Simulation summary

With r2SCAN+rVV10, we obtain for tetragonal rubidium manganese telluride RbMnTe2 (I-4m2, #119) a net magnetic moment μ of 1.00 Bohr magnetons per atom.
Calculations on C20H34N2NiO4P2S4 (P-1) with r2SCAN+rVV10 shifted to the HSE06 gap yield a 589 nm refractive index for polarization 48° off the c-axis of 1.70, a RI at 589 nm (vibration direction 39° from b) of 1.79 and a refractive index at 589 nm in a direction 48° from the a axis of 1.83.
Calculations on orthorhombic lanthanum iron arsenide LaFeAs2 (Pmma, #51) with r²SCAN yield a volume per atom of 21.1 A^3/atom.
With r²SCAN, we obtain for SnGe4Se5 (C2/m) an ε2 at 3 eV excluding the intraband (Drude) term of 23 and an ε2 at 5 eV excluding the intraband (Drude) term of 3.6.
Calculations on tetragonal Y-Sc-Mg compound YSc3Mg4 (P4/mmm, #123) with r²SCAN yield a plasma frequency of 3.60 eV, a root mean square (RMS) electron velocity on the Fermi surface of 3.68 ×10⁵ m/s, a product of resistivity and mean free path of 15.3 ×10⁻¹⁶ Ω m², a minimum unscreened plasma frequency of 3.59 eV, a maximum plasma frequency of 3.63 eV and a ρ0λ along the best axis of 15.2 ×10⁻¹⁶ Ω m².
With r²SCAN, we obtain for tetragonal Fe-Rh-Ga compound FeRhGa2 (P4/mmm, #123) an ε2 at 3 eV excluding the intraband (Drude) term of 14 and an ε2 at 5 eV excluding the intraband (Drude) term of 8.9.
Calculations on C14H11ClN2O4S (P21) with r2SCAN+rVV10 yield an electric field gradient Vzz at S of 2.90 ×10²¹ V/m², an EFG asymmetry parameter η at the S site of 0.48, a magnitude of e²qQ/h at the S site of 4.86 MHz, a highest S NQR frequency of 2.52 MHz, an electric field gradient Vzz at Cl of 35.9 ×10²¹ V/m² and an EFG asymmetry parameter η at the Cl site of 0.13.
With r²SCAN, we obtain for NbMo3Mn8 (P3m1) a Nb 4d electron count per atom (filled states) of 4.4, a niobium 4d band centre (filled states only, Fermi level at zero) of -2.21 eV, a Mo 4d electron count per atom (filled states) of 5.4, a molybdenum 4d band centre (filled states only, Fermi level at zero) of -2.15 eV, a Mn 3d electron count per atom (filled states) of 5.7 and a manganese 3d band centre (filled states only, Fermi level at zero) of -2.95 eV.
Calculations on BaSrPd2Ga2 (P-3m1) with r²SCAN yield a formation energy per atom of -0.66 eV per atom.
With HSE, we obtain for trigonal Ta-Cr-Al compound Ta3Cr8Al (P3m1, #156) a calculated Eg of 0.00 eV.
With HSE, we obtain for monoclinic RbLa(SO4)2 (P2/c, #13) a calculated smallest valence-to-conduction band separation at the same k-point of 7.58 eV and a calculated band gap in the presence of spin-orbit coupling of 7.50 eV.
With r²SCAN, we obtain for Ba2Zn7F18 (P-1) a splitting of the top two valence bands of 0.00 eV.
With r2SCAN+rVV10, we obtain for TaSeBr (C2/m) an absorption cross section per unit volume of a small sphere in water from 400 to 700 nm of 6.0 μm²/μm³ and an absorption cross section per unit volume of a small sphere in water from 700 to 1350 nm of 7.0 μm²/μm³.
Calculations on rhombohedral Ca-Rh-Ga compound Ca2RhGa3 (R-3m, #166) with r²SCAN yield a distance between the nearest rhodium and gallium atoms of 2.71 Å and a distance between the nearest calcium and gallium atoms of 3.15 Å.
With r2SCAN+U shifted to the HSE06 gap, we obtain for triclinic lithium iron tungsten oxide Li2FeW2O8 (P-1, #2) a calculated absorption threshold measured from the band-gap energy of 0.18 eV, a direct-transition absorption onset at α = 10 × 10⁴ cm⁻¹ of 4.20 eV, a direct contribution to the absorption coefficient at 589 nm of 0.00 per μm and a limiting efficiency of a 0.5-micrometre-thick solar cell based on the direct absorption spectrum of 6.4 %.
With r²SCAN, we obtain for tetragonal Ca-Mg-Ir-Sn compound Ca2MgIr4Sn3 (P-4m2, #115) a plasma frequency of 3.58 eV, a root mean square (RMS) electron velocity on the Fermi surface of 5.06 ×10⁵ m/s, a product of resistivity and mean free path of 20.1 ×10⁻¹⁶ Ω m², a minimum unscreened plasma frequency of 3.32 eV, a maximum plasma frequency of 3.71 eV and a ρ0λ along the best axis of 18.8 ×10⁻¹⁶ Ω m².